DFT results

| formula | system | functional | remark | result |
|---|---|---|---|---|
| reaction 13/2 [Al(N(CH3)2)3]2(g) + 12 Ti(CH3)Cl3(g) → Ti3Al(s) + 12 Al(N(CH3)2)2(CH3)(g) + 9 TiCl4(g) + 15/2 HN(CH3)2(g) + 15/2 CH3NCH2(g) | - | optB88-vdW//rev-vdW-DF2 | this method missed its lab check, putting depositions too far uphill | free energy of reaction, ΔG_r, at 400 °C and a partial pressure of 1 bar for each gas 2.75 eV |
| reactant complex of the gas-phase protolysis Ru(MeCp)2 + HCOOH → Ru(HCOO)(MeCp) + MeCpH | singlet; MeCpH: 1-methylcyclopentadiene | r2SCAN-D4//ωB97X-D3(BJ) | not checked against measurements | enthalpy at 298 K with respect to the infinitely separated reactants -32.3 kJ mol⁻¹ |
| N vacancy near the interface of SiO₂ on polar Al₀.₂₅Ga₀.₇₅N surfaces | 5.8 Å into the Al0.25Ga0.75N from interface 2, the N face, (000-1), of Al0.25Ga0.75N against SiO2, at a site bonded to 2 Al + 2 Ga | HISS | one site in one model; includes a wider rearrangement of the stack; the same calculation in HSE06 missed its lab check | (+1/0) charge transition level above the VBM of Al₀.₂₅Ga₀.₇₅N 3.85 eV; (0/-1) charge transition level above the VBM of Al₀.₂₅Ga₀.₇₅N 3.97 eV |
| amorphous In-Ga oxide (In:Ga = 1:5) | Ga atom (bonded to 4 O; 3.47 Å from the defect) at an O vacancy holding one H (charge -1; as H on metal; the missing O was bonded to 3 Ga; nearest metals Ga at 1.4 Å, Ga at 1.9 Å, Ga at 2.0 Å, Ga at 3.2 Å and Ga at 3.5 Å) | r²SCAN | not checked against measurements; a learned potential made the glass; metals trap two of the electrons, and in HSE06 such forms are almost never as stable as charge +1; without the cell's charged background, about 0.2 eV higher per unit of positive charge; with the core hole its sign may differ | initial-state Ga 1s core-level shift (CLS) from the mean Ga binding energy in the defect-free film 0.15 eV; Ga 1s binding energy shift without final-state effects, relative to the same atom in the absence of the defect -0.01 eV |
| bare monoclinic HfO2(001) | surface Hf atom (bonded to 4 O, and to 2 Cl of the adsorbate; 0.8 Å below the adsorbate-free surface's top heavy atom) beside intact adsorbed HfCl4, coverage 0.95 per nm² | HSE06 ΔSCF on r2SCAN+rVV10 geometries | its lab check passed, but had no case like this; the surface is metastable, as it has a lower form; partly dissociated, with a bond stretched by over 18%; its calibration, in a metal, may not carry over; a bond of the surface opens; less sure for a transition metal in a compound | E_B(Hf 4f7/2) (adsorbate-free surface E_vac = 0, calibrated to one experimental line) 22.41 eV |
| (0001) face of alpha-quartz SiO₂ bearing 9.7 geminal silanols per square nanometer | etch step (*O)SiF3 + ClF3(g) → *OClF2 + SiF4(g) (ClF3 breaking the last Si-O back bond; once the site has reacted with 1 HF), 1.44 nm² cell | r2SCAN+rVV10 | - | Δμ per cell along the outward normal (final minus initial surface, any gaseous product removed) -0.15 e Å |
| non-crystalline Ga-Zn oxide of metal composition Ga:Zn = 1:2 | Zn atom (bonded to 4 O; 3.63 Å from the defect) at an O vacancy holding two H (charge 0; as two H on metals; the missing O was bonded to 1 Ga and 3 Zn; nearest metals Ga at 1.7 Å, Zn at 2.2 Å, Zn at 2.4 Å, Zn at 2.5 Å and Zn at 3.3 Å) | LAK on r2SCAN geometries | such values missed their lab check; a learned potential made the glass; includes a lasting rearrangement of the glass | ⁶⁷Zn quadrupolar coupling constant C_Q -11.4 MHz |
| (CH₃)₃CNH₂* → CH₃C(CH₂)(CH₃)NH₂* + H* on Ru(0001) at an hfac precoverage of 1.3 nm⁻² | 1.59 nm² cell, hfac: hexafluoroacetylacetonate | harmonic transition-state theory on optB88-vdW//rev-vdW-DF2 | the same calculation in rev-vdW-DF2 missed its lab check on clean surfaces' barriers; any barrier to entering the layer is left out; may be too fast, as any rise to the separated fragments isn't counted | log10 of the reactive uptake coefficient at 300 °C, excluding site blocking by the layer 0.0 |
| Ga-vacancy defect near the interface of a pseudomorphically strained Al₀.₅Ga₀.₅N epilayer on GaN(0001) | 4.2 Å into the GaN from interface 2, the N face, (000-1), of GaN against Al0.5Ga0.5N, at a site bonded to 4 N, Fermi level at the VBM of GaN, against α-Ga | r²SCAN | one site in one model; not checked against measurements | defect formation energy E_f for q = 0 7.45 eV; defect formation energy E_f for q = -1 8.38 eV; defect formation energy E_f for q = -2 9.73 eV; defect formation energy E_f for q = -3 11.50 eV |
| bare MgO(100) surface | surface Mg atom (bonded to 4 O, and to F of the adsorbate; 0.1 Å below the adsorbate-free surface's top heavy atom; one of 2 alike) beside the adsorbed product of the step WF6 → WF5* + F*, coverage 0.71 per nm² | r2SCAN on r2SCAN+rVV10 geometries | the product may have lower forms | Mg Bader charge (ground state) 1.68 e; Bader charge of Mg with the core hole (hole charge included) 2.27 e |
| amorphous mixed oxide of indium, gallium and zinc in the atomic proportions 5:1:3 | O atom (bonded to 1 In, 1 Ga and 2 Zn; 2.49 Å from the defect) at an O vacancy (charge 0; the missing O was bonded to 1 In, 1 Ga and 1 Zn; nearest metals Ga at 1.4 Å, Zn at 1.6 Å, In at 2.1 Å, Zn at 3.3 Å and Zn at 3.4 Å) | r²SCAN | such values missed their lab check; a learned potential made the glass | ¹⁷O quadrupole coupling C_Q (eQV_zz/h) -2.32 MHz; electric field gradient asymmetry parameter 0.72 |
| Ti(NMe2)4 adsorbed on fluorinated bixbyite Y2O3(111), with 3.1 bridging F per nm² | coverage 0.52 per nm², intact | rev-vdW-DF2//r2SCAN+rVV10 | not checked against measurements | adsorption energy (negative if bound) -1.52 eV |